First-principles data

r²SCAN+rVV10 run on NH₂/H-terminated Si(100)-(2×1) (one of each per dimer, all NH₂ on the same side of the dimer row), butanethiol adsorbed, 1.18 nm² of surface per supercell finished: dipole moment change per cell upon adsorption (positive end outward = positive) = 0.07 e Å, ΔZPE for adsorption = 0.02 eV, molar entropy of adsorption (harmonic) at 250 °C and 1 bar = -160 J/(mol K)
PBEsol on r²SCAN geometries run on Ti2N in P42/mnm, Au migration by the interstitial mechanism (remark: not checked against measurements) finished: migration energy along [001] = 0.59 eV, migration barrier in all three dimensions = 2.29 eV, highest saddle-point energy along the Au diffusion path relative to bulk Au = 5.37 eV
LAK on r²SCAN geometries run on amorphous In-Ga-Zn oxide (In:Ga:Zn = 10:1:1), Ga atom (bonded to 5 O; 3.70 Å from the defect) at interstitial H (charge -1; as a hydroxyl; nearest metals In at 2.6 Å, In at 2.7 Å, In at 2.7 Å, In at 2.8 Å and In at 2.9 Å) (remark: such values missed their lab check; a learned potential made the glass; it may ionize in a larger cell; metals trap two of the electrons, and in HSE06 such forms are almost never as stable as charge +1) finished: ⁷¹Ga quadrupole coupling constant (C_Q) = 15.1 MHz
rev-vdW-DF2 run on α-cristobalite SiO₂(101) surface with 4.9 single silanol groups per nm², band of the bend of OH bonded to Hf and Si (mixed with the bend of OH bonded to Si; motion of the slab's own bonds; 2 modes per cell) at the reacting site before the step Hf-O-H* + SiH3(NiPr2) → Hf-O-SiH3* + HNiPr2 (earlier: HfCl4 binds at O-H and loses Cl as HCl, then H2O replaces the grafted group's Cl with OH, releasing HCl (three times)), computational cell 1.6 nm² in area (remark: not checked against measurements) finished: IIR per cell (E ⊥ surface) = 15 km/mol
r²SCAN+rVV10//rev-vdW-DF2 run on decomposition of surface-bound RhF₆ to surface-bound RhF₅ and fluorine adatom on Rh(111) (remark: this method puts whole depositions too far uphill; the energy of spin polarization is rev-vdW-DF2's; the slab's lower magnetic state isn't used) finished: ΔE of reaction with adsorbates at infinite separation = -1.62 eV
HSE06 (relaxed in HSE06) + transition-state theory with r²SCAN prefactors run on an O vacancy in amorphous In-Ga-Zn oxide (In:Ga:Zn = 2:1:1), 171-atom sample no. 1 (remark: a learned potential made the glass; not checked against measurements; corrected for the glass's own relaxation) finished: activation energy of diffusion for the defect in the +2 charge state, 100–400 °C = 1.43 eV, log10 of the pre-exponential factor of the diffusion coefficient in cm²/s, q = +2, from 100 to 400 °C = -0.5
r²SCAN + T-matrix and Boltzmann transport run on β-gallia, substitutional chlorine on the oxygen site (Cl_O), 1 × 10²⁰ defects per cm³ in charge state +1, on the three-coordinate oxygen site next to two octahedrally coordinated gallium atoms, excluding scattering by free carriers (remark: this method missed its lab check on dopants that give free carriers; the defect's scattering is probably a little low) finished: mean defect-induced phonon scattering rate at 1.5 THz = 0.92 ns⁻¹, mean defect-induced phonon scattering rate at 2 THz = 4.4 ns⁻¹, mean defect-induced phonon scattering rate at 3 THz = 42 ns⁻¹, mean defect-induced phonon scattering rate at 4 THz = 55 ns⁻¹, mean defect-induced phonon scattering rate at 6 THz = 66 ns⁻¹
DD-PBE0 on HSE06 geometries run on 4H-carborundum, substitutional germanium on the silicon site paired with the carbon vacancy (Ge_Si–V_C), 4H polytype, charge -1, spin 1/2, on the hexagonal site of C and the hexagonal site of Si, about C1 symmetry, nucleus: Si with 3 C at 1.91 to 2.02 Å and 1 Si at 2.56 Å, 2.96 Å from the atom with the most spin finished: Voronoi atomic spin population ρ = 0.075 electrons
transition-state theory with Eckart tunneling on r²SCAN-D4//ωB97X-D3(BJ) (ωB97X-V for some structures) run on the gas-phase reaction MoOCl4 + Si(NH2)(OSiH3)3 → Mo(NHSi(OSiH3)3)(OH)Cl4, second reactant: a molecular model of an amino group on oxide; surface modeled: silicon oxynitride (remark: not checked against measurements) finished: base-10 logarithm of the limiting high-pressure rate constant k∞ in cm³ molecule⁻¹ s⁻¹ at 100 °C = -32.6, base-10 logarithm of the limiting high-pressure rate constant k∞ in cm³ molecule⁻¹ s⁻¹ at 200 °C = -29.4, base-10 logarithm of the limiting high-pressure rate constant k∞ in cm³ molecule⁻¹ s⁻¹ at 300 °C = -27.2, base-10 logarithm of the limiting high-pressure rate constant k∞ in cm³ molecule⁻¹ s⁻¹ at 400 °C = -25.7
r²SCAN with semicore states run on a-InGaZnO (In:Ga:Zn = 3:1:1), In atom (bonded to 6 O at 2.09 to 2.41 Å), defect-free quenched configuration #2 (remark: such values missed their lab check, which had only other elements; a learned potential made the glass; the sign means little, as η is near 1) finished: indium-115 quadrupolar coupling C_Q = 194 MHz
r²SCAN+rVV10 run on wurtzite-type AlN, (0001)-oriented film, +3% biaxial strain finished: density ρ = 3.151 g/cc, ω_eff,⊥ of the polar phonons (⊥ c) = 629 1/cm, effective polar phonon frequency for E ∥ c = 587 1/cm
LC-ωPBE-D3(BJ)/SMD//B3LYP-D4 run on aqueous acid attack by H₃O⁺ on cluster-modeled low-k organosilicate (Si(OSiH₃)₂(CH₃)-OSiH₃) with hydrolytic Si-O bond rupture, microsolvated by 3 extra waters, 1 mol/L etchant, associative route (remark: this method missed its lab check; the change with temperature is unreliable; probably too high, as the hydronium must stay beside the bond) finished: common logarithm of the transition-state theory (TST) rate per bond per second in 1 molar etchant at 80 °C = -2.8, common logarithm of the transition-state theory (TST) rate per bond per second in 1 molar etchant at 160 °C = -1.8